At the optB86b-vdW on r2SCAN geometries level, Os on Pt's site in PtAl2 [Fm-3m] (rich limits set by the pure elements or spontaneous vacancies, ignoring other compounds) (remark: not checked against measurements) shows an Os impurity formation energy in the Pt-rich limit, referenced to bulk Os of 2.11 eV and an Os impurity formation energy in the Al-rich limit, referenced to bulk Os of -0.55 eV.

At the HSE level, an N-vacancy defect near the interface of pseudomorphically strained Al0.5Ga0.5N on GaN(0001) (3.5 Å into the Al0.5Ga0.5N from interface 1, the Ga face, (0001), of GaN against Al0.5Ga0.5N, at a site bonded to 2 Al + 2 Ga) (remark: one site in one model) shows an integrated spin density in charge state +3 of 0.00 μB and a d(Ga–Ga), shortest across the vacancy in the +3 charge state of 3.88 Å.

According to RPBE, Mg diffusion in fcc Al (bulk) (remark: the same calculation in r2SCAN missed its lab check) has a diffusion activation energy Q, including any defect formation of 1.18 eV.

At the transition-state theory on RPBE//r2SCAN+rVV10 level, the reaction O-H* + O-SnMe3* → (O)2SnMe2* + CH4 (later ligand exchange; following O-H* + SnMe4 → O-SnMe3* + CH4; the grafted Sn is bonded to one O of the surface) on hydroxylated rutile SnO2(110), with 4.7 terminal OH and 4.7 bridging OH per nm² (1.29 nm² cell) (remark: r2SCAN+rVV10 missed its lab check on barriers; sensitive to the slab's thickness) shows a log10[k(100 °C)/s⁻¹] of -1.2, a log10[k(200 °C)/s⁻¹] of 1.7, a log10[k(300 °C)/s⁻¹] of 3.5 and a log10[k(400 °C)/s⁻¹] of 4.8.